Relaxed structures from a DFT study of the gas-phase oxidative addition Ir(hfac)(CO) + SiH2Cl2 → IrH(SiHCl2)(hfac)(CO); hfac: hexafluoroacetylacetonate

They can include metastable forms and fragments. Learned potentials proposed many of the starting structures.

A free molecule (6 C, 2 Cl, 6 F, 3 H, 1 Ir, 3 O and 1 Si atoms, singlet), relaxed in ωB97X-D3(BJ):
22
pbc="F F F"
Ir 0.392 1.767 -0.472
C 0.962 2.685 -1.972
O 1.293 3.264 -2.896
Cl 2.756 -0.686 -0.168
Si 2.518 1.331 0.152
H 2.776 1.563 1.583
Cl 3.965 2.316 -0.902
H 0.825 3.017 0.379
O -0.275 0.86 1.237
C -0.753 -0.31 1.344
C -1.089 -1.21 0.337
H -1.492 -2.181 0.615
C -0.97 -0.888 -1.024
O -0.511 0.164 -1.533
C -1.46 -1.905 -2.082
F -1.922 -3.036 -1.528
F -0.456 -2.224 -2.908
F -2.449 -1.361 -2.806
C -0.978 -0.708 2.819
F -1.466 -1.951 2.943
F -1.846 0.138 3.391
F 0.179 -0.646 3.49

The reactants' complex (6 C, 2 Cl, 6 F, 3 H, 1 Ir, 3 O and 1 Si atoms, singlet), relaxed in ωB97X-D3(BJ):
22
pbc="F F F"
Ir -0.84 -0.41 1.458
C -0.436 -0.972 3.164
O -0.193 -1.315 4.226
O -1.365 0.168 -0.438
C -0.635 0.049 -1.459
C 0.631 -0.539 -1.549
H 1.129 -0.567 -2.514
C 1.272 -1.113 -0.448
O 0.882 -1.178 0.754
C 2.654 -1.774 -0.639
F 3.57 -1.134 0.101
F 3.057 -1.745 -1.918
F 2.61 -3.053 -0.245
C -1.287 0.639 -2.729
F -0.506 0.502 -3.811
F -1.527 1.945 -2.55
F -2.451 0.023 -2.973
Cl -2.133 3.718 2.513
Si -1.04 1.968 2.26
H -0.363 1.803 3.555
H -0.223 2.342 1.086
Cl -2.806 0.645 2.156
